Calculations on Ag$_{3}$Au$_{5}$ (I4/mmm, No. 139) ((110) biaxial strain, ε = -1%) with GGA-PBEsol yield an energy relative to the unstrained cell of 1.084 meV/atom and a mean in-plane stress, positive in tension of -1.078 GPa.
With GFN1-xTB (tight binding), we obtain for fcc Ti ([110] axis strained uniaxially by +0.8%) an energy relative to the unstrained cell of 0.762 meV/atom and a uniaxial stress, positive in tension of 1.333 GPa.
With DFT-LDA, we obtain for cubic K$_{2}$SiF$_{6}$ (Fm$\bar{3}$m, No. 225) (+3% strain along the [111] axis, no transverse cell relaxation) an energy relative to the unstrained cell of 0.928 meV/atom and a uniaxial stress, positive in tension of 1.412 GPa.
With rigid-ion Morse (force field), we obtain for Ba$_{4}$ZrTiSn$_{2}$O$_{12}$ (I4/mmm, No. 139) ((100) biaxial strain, ε = +1%) an energy relative to the unstrained cell of 2.715 meV/atom and a mean in-plane stress, positive in tension of 3.087 GPa.
With GFN1-xTB (tight binding), we obtain for rocksalt SiC (Fm$\bar{3}$m, No. 225) ((001) in-plane biaxial strain of +3%, no out-of-plane cell relaxation) an energy relative to the unstrained cell of 27.09 meV/atom and a mean in-plane stress, positive in tension of 14.43 GPa.
Calculations on beta-Si$_{3}$N$_{4}$ ((0001) biaxial strain, ε = -0.8%) with GGA-PBEsol yield an energy relative to the unstrained cell of 2.300 meV/atom and a mean in-plane stress, positive in tension of -4.456 GPa.
Calculations on In$_{2}$Ga$_{5}$AlN$_{8}$ (P3m1, No. 156) ((0001) in-plane biaxial strain of +1.6%, no out-of-plane cell relaxation) with GFN1-xTB (tight binding) yield an energy relative to the unstrained cell of 4.593 meV/atom and a mean in-plane stress, positive in tension of 3.187 GPa.
With PET-MAD-S 1.6 (machine-learned potential), we obtain for Ti$_{2}$NbVSi$_{4}$ (Pmmm, No. 47) ((001) biaxial strain, ε = -1.5%) an energy relative to the unstrained cell of 3.322 meV/atom and a mean in-plane stress, positive in tension of -2.490 GPa.